DFT results

| crystal | symmetry | case | functional | remark | result |
|---|---|---|---|---|---|
| β-Be3N2 | - | -1.2% biaxial strain parallel to (0001) | r2SCAN | without LO-TO splitting | highest Γ-point phonon frequency 1117 cm-1 |
| Mg3Cu3Ge | R-3m | - | PET-MAD-S 1.6 (machine-learned potential) | - | C44 30.72 GPa; Poisson's ratio (Voigt–Reuss–Hill average) 0.290; longitudinal sound velocity vl (polycrystalline) 4.915 km s⁻¹; polycrystalline transverse sound velocity 2.673 km s⁻¹; θD from elastic constants 350.2 K |
| KAsF4 | #5 | +0.75% biaxial strain parallel to (001) | PBEsol | without LO-TO splitting | highest Γ-point phonon frequency 589 cm-1 |
| K3VO4 | Imm2 | - | SG4 | - | conduction-band effective mass 0.71 m_0 |
| GaAl3SbAs3 | #160 | - | GFN1-xTB (tight binding) | - | volume 23.3 Å³/atom |
| Hg2SiSeS3 | #1 | - | r2SCAN | - | crystallographic density Dx 5.933 g/cm3; average nearest-neighbor distance 2.287 angstrom; a 5.508 angstrom; b lattice parameter 5.551 angstrom; cell length c 6.715 angstrom; average distance from S to the nearest atom 2.136 angstrom |
| AlCd | #187 | 1/1 superlattice | PBEsol | - | mean density of states in a window of roughly ±0.4 eV centred on EF 0.410 states/eV per atom |
| Ca4ZnO5 | #79 | strained +5.4% in shear between [001] and [110] | vdW-DF-cx | - | energy relative to the unstrained structure 8.671 meV per atom; τ 3.976 GPa |